Computed values

r2SCAN+rVV10 predicts that a CuInP2S6-type monolayer of CuInP2S6 (at -1% biaxial strain, uniform polarization reversal at fixed lattice, at the transition state) (remark: not checked against measurements) has a shortest In–S bond length for 6-coordinate In of 2.60 Å, a longest In–S contact around In in 6-fold coordination of 2.72 Å, a shortest Cu–S bond length for 6-coordinate Cu of 2.35 Å and a longest Cu–S contact around Cu in 6-fold coordination of 3.07 Å.
r2SCAN+rVV10 gives single-layer In2S3 with an α-In2Se3-type structure (with +4% biaxial strain applied, after relaxing an initially polar structure, 4-fold metal sites below 6-fold metal sites) (remark: not checked against measurements) a shortest In–S bond length for 4-coordinate In of 2.39 Å, a longest In–S contact around In in 4-fold coordination of 2.55 Å, a shortest In–S bond length for 6-coordinate In of 2.58 Å and a longest In–S contact around In in 6-fold coordination of 2.81 Å.